DFT results

crystal; case; theory; remark; result
clean Pt(111); "Hf atom (in Cl3Hf; bonded to 3 Cl, and to 3 Pt of the surface) of the adsorbed product of the step HfCl4 → HfCl3* + Cl*, adsorbate coverage of 0.94 per nm²"; RPBE ΔSCF on r2SCAN+rVV10 geometries; "its lab check passed, but had no case like this; the program warned about the relaxation's electronic state; its calibration, in a metal, may not carry over; the product may have lower forms; less sure for a transition metal in a compound"; binding energy Eb of the hafnium 4f7/2 level with respect to the Fermi energy after calibration to one experimental line 15.49 eV
pristine (-111) facet of m-HfO2; "surface Hf atom (bonded to 6 O, and to N of the adsorbate; 1.1 Å below the adsorbate-free surface's top heavy atom) beside intact adsorbed aniline, adsorbate coverage of 0.76 per nm²"; PBEsol ΔSCF on r2SCAN+rVV10 geometries; "its lab check passed, but had no case like this; its calibration, in a metal, may not carry over; less sure for a transition metal in a compound"; hafnium 4f7/2 ionisation energy referred to the adsorbate-free surface's vacuum level after calibration against a single measured line 21.38 eV
hydroxylated α-cristobalite SiO2(101) (single silanols, 4.9 OH/nm²); "Hf atom (in H2HfI2N; bonded to N and 2 I, and to 2 O of the surface) of the adsorbed product of the step O-HfI3* + NH3 → O-HfI2(NH2)* + HI (earlier: HfI4 binds at O-H and loses I as HI), adsorbate coverage of 0.61 per nm²"; HSE06 ΔSCF on r2SCAN+rVV10 geometries; "its lab check passed, but had no case like this; its calibration, in a metal, may not carry over; the product may have lower forms; less sure for a transition metal in a compound"; hafnium 4f7/2 ionisation energy referred to the adsorbate-free surface's vacuum level after calibration against a single measured line 22.74 eV
H-capped Si(111) with H bonded 1:1 to the top-layer Si atoms; "Hf atom (in C9H24HfN3; bonded to 3 N, and to Si of the surface) of the adsorbed product of the step Si-H* + Hf(NEtMe)4 → Si-Hf(NEtMe)3* + HNEtMe, adsorbate coverage of 0.87 per nm²"; PBEsol ΔSCF on r2SCAN+rVV10 geometries; "its lab check passed, but had no case like this; its calibration, in a metal, may not carry over; the product may have lower forms; less sure for a transition metal in a compound"; hafnium 4f7/2 ionisation energy referred to the adsorbate-free surface's vacuum level after calibration against a single measured line 20.04 eV
β-Si3N4 (0001) with surface densities of 6.0 nm⁻² for OH and 6.0 nm⁻² for NH; "Hf atom (in C6H18HfN3; bonded to 3 N, and to O of the surface) of the adsorbed product of the step O-H* + Hf(NMe2)4 → O-Hf(NMe2)3* + HNMe2, adsorbate coverage of 0.67 per nm²"; r2SCAN ΔSCF on r2SCAN+rVV10 geometries; "its lab check passed, but had no case like this; the surface is metastable, as it has a lower form; its calibration, in a metal, may not carry over; the product may have lower forms; less sure for a transition metal in a compound"; hafnium 4f7/2 ionisation energy referred to the adsorbate-free surface's vacuum level after calibration against a single measured line 20.80 eV
Mo(110) surface with a 1/2 ML (2×1) oxygen overlayer in threefold sites; Hf atom (bonded to 4 Cl, and to 2 O of the surface) of intact adsorbed HfCl4, adsorbate coverage of 0.89 per nm²; RPBE ΔSCF on r2SCAN+rVV10 geometries; "its lab check passed, but had no case like this; its calibration, in a metal, may not carry over; at best metastable, as a reacted form is lower; less sure for a transition metal in a compound"; binding energy Eb of the hafnium 4f7/2 level with respect to the Fermi energy after calibration to one experimental line 16.51 eV
hydroxylated α-Al2O3(0001), with 15.3 bridging OH per nm²; Hf atom (bonded to 4 O, and to O of the surface) of intact adsorbed Hf(OEt)4, coverage 0.73 per nm²; r2SCAN ΔSCF on r2SCAN+rVV10 geometries; "its lab check passed, but had no case like this; its calibration, in a metal, may not carry over; less sure for a transition metal in a compound"; hafnium 4f7/2 ionisation energy referred to the adsorbate-free surface's vacuum level after calibration against a single measured line 20.87 eV